Simulation summary

amorphous HfO2 with 6.7 OH per nm², full inhibitor layer of FC6H4NH2 (bound by FC6H4NH2 + OH* → C6H5NF* + H2O), 1.19 nm² cell, 3.3 molecules per nm² | rev-vdW-DF2//r2SCAN+rVV10 (remark: r2SCAN+rVV10 missed its lab check on layers' densities and losses; one patch of a glass that a learned potential made) | average ΔE of reaction per molecule: 0.21 eV